Simulation summary

[PBEsol on r2SCAN geometries] Rh on Zr's site in amorphous ZrB2, mean over sites (remark: not checked against measurements; a learned potential made the glass; some hops differ from the host atom's; sites were chosen for an easy hop of the host's atom): vacancy binding energy, Eb, with a neighbouring Zr vacancy (positive if attractive) = 0.17 eV, difference in vacancy-mediated diffusion activation energy from Zr self-diffusion, taken as barrier difference less vacancy binding energy = -0.15 eV